Simulation summary

1. Ir(CH2CHCH2)2(CH2CCH2)/Ir(111) adsorption system: rev-vdW-DF2 d_min(Ir_ads-Ir_surf) 2.59 Å, shortest interfacial C–Ir bond, adsorbate C to surface Ir 2.12 Å, longest Ir-C bond length in the adsorbate 2.19 Å, length of the longest C-C bond within the adsorbed species 1.50 Å